Simulation summary

| Crystal | Symmetry | System | Functional | Remark | Result |
|---|---|---|---|---|---|
| BaPdAs | P-6m2 | - | r²SCAN | - | cell volume per atom 26.2 Å^3/atom |
| TaNbO4 | C2/m | - | r²SCAN | - | shear modulus μ 112 GPa; Young's modulus of elasticity 286 GPa |
| Sr3Zn2Sb4 | C2/m | - | r²SCAN+rVV10 | - | cell volume per atom 29.6 Å^3/atom |
| HfAl | Pnma | (102)-oriented surface | r²SCAN | - | surface energy per unit area 1.92 J/m^2 |
| Co8Al | I4/mmm | - | r²SCAN | - | E_f -0.07 eV per atom |
| Pb2ZrTiO6 | P4mm | - | G₀W₀@r²SCAN (with r²SCAN's spin-orbit coupling added) | - | calculated smallest direct gap from G0W0 with spin-orbit coupling 3.86 eV; calculated difference between the direct and fundamental band gaps (G0W0+SOC) 0.26 eV |
| Cr3AlC2 MAX phase | P63/mmc | no spin | r²SCAN | - | E_f 0.05 eV per atom |
| InSn2S4 | Cmmm | - | r²SCAN+rVV10 | - | crystal density 4.78 g cm⁻³; energy above the convex hull of competing phases 56 meV per atom; E_coh 3.66 eV per atom; total density of states (TDOS) at EF 0.25 per eV per atom |
| AuCu3-type YIn3 | Pm-3m | (111) surface | r²SCAN | on (111), next to In and Y | r2SCAN E_act for H₂_ads dissociation 0.75 eV; ΔE‡_diss from H₂(g) (r²SCAN) 0.493 eV; transition-state (TS) energy for H₂ splitting at the r2SCAN level 0.49 eV |
| Li6Nb2O7 | C2/c | - | HSE | - | E_f -2.34 eV per atom |
| LaMg₁₁Cd | C2/m | - | r²SCAN | - | crystal density 2.79 g cm⁻³; energy above the convex hull of competing phases -5 meV per atom; E_coh 1.94 eV per atom; total density of states (TDOS) at EF 0.34 per eV per atom |
| delta′-strontium metasilicate | - | (100)-oriented surface | band alignment in G0W0 (on r²SCAN's bands) | about 1.7 eV less on a face of like energy | G0W0 ionization potential of the most stable surface 9.15 eV; EA (G0W0, most stable surface) 1.23 eV |